crystal  case  method  remark  result  expt.
polar Pca2₁ ZrO2 with cation-site fractions of 6.25% Ca and 12.5% Ta  fully relaxed, single Zr26Ta4Ca2O64 SQS  LDA  not checked against measurements  lattice constant a 5.204 Å; lattice constant b 5.007 Å; lattice constant c 5.044 Å  -
cubic rocksalt (B1) Zn0.67Mg0.33O with 8.33% calcium substitution on the cation sublattice  fully relaxed, single Zn28Mg16Ca4O48 SQS  LDA  not checked against measurements  lattice constant a 4.241 Å  -
layered hexagonal (held flat) AlN with Be on 8.33% of the cation sites and Si on 8.33% of the cation sites  stress-free, one quasi-random Al40Be4Si4N48 cell  LDA  not checked against measurements  lattice constant a 3.226 Å; lattice constant c 4.125 Å  -
planar-constrained hexagonal h-GaN with 8.33% of the cations replaced by Ca and 8.33% by Sn  fully relaxed, single Ga40Ca4Sn4N48 SQS  GGA-PBEsol  not checked against measurements  lattice constant a 3.404 Å; lattice constant c 4.687 Å  -
rock-salt MgO with 1 Zr and 2 Li on Mg sites in a 16-formula-unit supercell  most stable configuration found, fully relaxed, monoclinic Cm, pseudocubic a ≤ b ≤ c  LDA  not checked against measurements  lattice constant a 4.180 Å; lattice constant b 4.190 Å; lattice constant c 4.194 Å; volume per formula unit 18.36 Å³  -
polar Pca2₁ Hf0.5Zr0.5O2 containing Ba on 6.25% of cation sites together with compensating O-site vacancies on 3.12% of O sites  (111) thin film under 0% biaxial strain, one quasirandom Hf15Zr15Ba2O62 supercell  r²SCAN+rVV10  not checked against measurements  lattice constant a 5.297 Å; lattice constant b 5.034 Å; lattice constant c 5.118 Å  -
Ca/Sn co-doped rocksalt AlN with 12.5% Ca and 12.5% Sn on the cation sites  fully relaxed, single Al36Ca6Sn6N48 SQS  r²SCAN  not checked against measurements  lattice constant a 4.245 Å  -
polar orthorhombic (Pca21) ZrO2 with Ho on 18.8% of the cation sites and compensating vacancies on 4.69% of the O sites  stress-free, one quasi-random Zr26Ho6O61 cell  r²SCAN  not checked against measurements; the polar phase is strongly distorted; a more distorted form of the stress-free polar phase is lower  lattice constant a 5.259 Å; lattice constant b 5.139 Å; lattice constant c 5.175 Å  -
polar Pca2₁ ZrO2 with cation-site fractions of 3.12% Ba and 3.12% W  fully relaxed, single Zr30BaWO64 SQS  GGA-PBEsol  not checked against measurements  lattice constant a 5.279 Å; lattice constant b 5.076 Å; lattice constant c 5.098 Å  -
Zn0.67Mg0.33O with 4.17% cation-site Ca doping in the layered-hexagonal (h-BN-type) phase, layers held planar  fully relaxed, single Zn30Mg16Ca2O48 SQS  r²SCAN+rVV10  not checked against measurements  lattice constant a 3.462 Å; lattice constant c 4.351 Å  -
planar-constrained hexagonal h-Al0.67Sc0.33N with 4.17% of the cations replaced by Mg and 4.17% by Hf  fully relaxed, single Al28Sc16Hf2Mg2N48 SQS  r²SCAN+rVV10  not checked against measurements  lattice constant a 3.460 Å; lattice constant c 4.314 Å  -
tetragonal tungsten monoboride  -  GGA-PBEsol  -  lattice constant a 3.1196 Å; lattice constant c 16.8646 Å  a = 3.13, c = 16.96 Å (Bg)
polar Pca2₁ HfO2 containing Y on 12.5% of cation sites together with compensating O-site vacancies on 3.12% of O sites  (111) thin film under -2% biaxial strain, one quasirandom Hf28Y4O62 supercell  GGA-PBEsol  not checked against measurements  lattice constant a 5.190 Å; lattice constant b 5.030 Å; lattice constant c 5.090 Å  -
polar orthorhombic (Pca21) Hf0.75Zr0.25O2 with Gd on 6.25% of the cation sites and compensating vacancies on 1.56% of the O sites  stress-free, one quasi-random Hf23Zr7Gd2O63 cell  LDA  not checked against measurements  lattice constant a 5.206 Å; lattice constant b 5.005 Å; lattice constant c 5.037 Å  -
zinc blende ZnO with Mn on 16.7% of the cation sites  stress-free, one quasi-random Zn40Mn8O48 cell  GGA-PBEsol  not checked against measurements; an electronic state is unsure  lattice constant a 4.571 Å  -
periodic (111) heterostructure of alternating SrZrO3 and BaZrO3 perovskite layers  3 cation planes alternating with 1, at zero stress, P21 space group, pseudo-cubic axes ordered a ≤ b ≤ c  LDA  not checked against measurements  lattice constant a 4.069 Å; lattice constant b 4.084 Å; lattice constant c 4.084 Å; volume per formula unit 67.87 Å³; mean bond angle at the anions that join octahedra 157.5 degrees; largest deviation of a cell angle from 90° 0.3 degrees  -